DFT results

Calculations on the (100) surface of IrAsTe (Pmn21) (9.8 Å film) with PET-OMat-S+D3(BJ) (machine-learned potential) yield a surface energy of 1.66 J m-2.
With PBEsol+D3(BJ), we obtain for the ZnHg2Se3 (11-20) surface (P3m1, trigonal) (10.5 Å film) (remark: doubtful: it includes the strain energy of another functional's geometry) a surface energy of 0.49 J m-2.
Calculations on the AgCsS3 (110) surface (C2/c, monoclinic) (10.3 Å film) with PBEsol+D3 (remark: doubtful: it includes the strain energy of another functional's geometry) yield a surface energy of 0.36 J m-2.
With SevenNet-0 (machine-learned potential), we obtain for the MoHfGe (100) surface (Pnma, orthorhombic) (7.0 Å film) a surface energy of 2.32 J m-2.
Calculations on the Cu2SrSe2 (11-20) surface (P-3m1, trigonal) (10.3 Å film) with N12 (remark: doubtful: it includes the strain energy of another functional's geometry) yield a surface energy of 0.31 J m-2.
With EAM (force field), we obtain for the Cu4Au2Pt3 (100) surface (C2/m, monoclinic) (16.0 Å film) a surface energy of 2.09 J m-2.
Calculations on the (100) surface of EuIr2Si2 (I4/mmm) (6.1 Å film) with SevenNet-l3i5 (machine-learned potential) yield a surface energy of 1.52 J m-2.
Calculations on the Rh2BaGeP (100) surface (I4mm, tetragonal) (4.0 Å film) with HSE06 (remark: doubtful: it includes the strain energy of another functional's geometry) yield a surface energy of 1.20 J m-2.
With PBEsol, we obtain for the (100) surface of Cd5Se4Te (I-4) (4.9 Å film) a surface energy of 0.48 J m-2.
With r²SCAN, we obtain for the ReSrBa2O6 (010) surface (C2/m, monoclinic) (8.9 Å film) a surface energy of 0.98 J m-2.
With HSE06, we obtain for the AlGaSb2 (110) surface (I-42d, tetragonal) (13.0 Å film) a surface energy of 0.59 J m-2.
Calculations on the Pt2La2SbP (11-20) surface (P3m1, trigonal) (4.4 Å film) with r²SCAN yield a surface energy of 0.96 J m-2.
With PBEsol, we obtain for the CsCl-type TlLa (110) surface (5.5 Å film) a surface energy of 0.79 J m-2.
With MS1, we obtain for the rhombohedral nickel subselenide (10-10) surface (R32, rhombohedral) (8.6 Å film) (remark: doubtful: it includes the strain energy of another functional's geometry) a surface energy of 0.91 J m-2.
Calculations on the Ni3V (001) surface (Pmmn, orthorhombic) (8.7 Å film) with r²SCAN yield a surface energy of 2.54 J m-2.
With LDA, we obtain for the CuBaSbSe3 (010) surface (P21/m, monoclinic) (8.2 Å film) (remark: doubtful: it includes the strain energy of another functional's geometry) a surface energy of 0.52 J m-2.
Calculations on the Zn5S4Te (100) surface (I-4, tetragonal) (13.0 Å film) with r2SCAN+D3(BJ) yield a surface energy of 1.12 J m-2.
With LDA, we obtain for the (11-20) surface of Ga3AlPSb3 (P3m1) (6.3 Å film) (remark: doubtful: it includes the strain energy of another functional's geometry) a surface energy of 0.65 J m-2.
With HSE12s, we obtain for the (10-10) surface of Ni6Ge2Si (P-62m) (22.2 Å film) (remark: doubtful: it includes the strain energy of another functional's geometry) a surface energy of 1.98 J m-2.
Calculations on the (010) surface of ScHf2Zr3N6 (C2/m) (4.8 Å film) with HSE06 (remark: doubtful: it includes the strain energy of another functional's geometry) yield a surface energy of 3.25 J m-2.
Calculations on the C14 Ru2Y (10-10) surface (9.0 Å film) with MS1 (remark: doubtful: it includes the strain energy of another functional's geometry) yield a surface energy of 2.01 J m-2.
Calculations on the AuPtCa4 (101) surface (P4/mmm, tetragonal) (16.2 Å film) with HISS (remark: doubtful: it includes the strain energy of another functional's geometry) yield a surface energy of 0.43 J m-2.
Calculations on the (110) surface of VWGe4 (P4/mmm) (9.3 Å film) with r²SCAN yield a surface energy of 1.71 J m-2.
With vdW-DF2, we obtain for the SnPb4Se4Te (11-20) surface (R-3m, rhombohedral) (8.7 Å film) (remark: doubtful: it includes the strain energy of another functional's geometry) a surface energy of 0.28 J m-2.